First-principles data

LiScO2 (I41/amd) (wavelength: 589) was studied in HSE06 with independent particles, where its α at 589 nm based on the HSE06 electronic structure equals 0 per μm, its independent-particle optical dielectric constant from the HSE06 band structure equals 3.49 and its Abbe value based on the HSE06 electronic structure equals 44.9. ZnGaPS (R3m) (temperature: 600, bands: hse06, carriers: electrons, doping: 19) was studied in strained cells' stresses (r²SCAN+rVV10), where its longitudinal elastic constant supplied to AMSET equals 147 GPa.